AM05 run on HfNb2P (space group Cmcm, no. 63), molybdenum at the hafnium position, 1 out of 6 (remark: doubtful: it includes the strain energy of another functional's geometry) finished: ΔE_sub = 1.46 eV
MS1 run on VF3 (space group Pm-3m, no. 221), neutral hydrogen interstitial, 32-atom supercell finished: DOS near EF (about ±0.4 eV) = 0.587 states/eV per atom, spin polarisation of the electronic states near the Fermi level = 100 %, total spin magnetic moment of the cell = 17 Bohr magnetons, largest local spin magnetic moment μ_spin = 1.910 Bohr magnetons
DFT-PBEsol run on Nb5AlSn2 (space group I4/mcm), (101) surface, 9.2 Å film finished: DOS near EF (about ±0.2 eV) = 0.751 states/eV per atom
MS-PBEl run on ScPtZn (space group Cmcm), neutral Zn interstitial, 36-atom cell finished: DOS near EF (about ±0.4 eV) = 0.439 states/eV per atom